Simulation summary

* Pb2HfS4 in Pbam: GGA-PBEsol cell volume per atom 23.9 Å³ per atom